First-principles data

crystal  symmetry  functional  electronic density of states near the Fermi level (within about 0.2 eV) [states/eV per atom]  spin polarization near the Fermi level [%]  largest local magnetic moment (spin contribution) [Bohr magnetons]
Pt4Ni3Co  I4/mmm, tetragonal  MS0  0.624  -46.18  2.234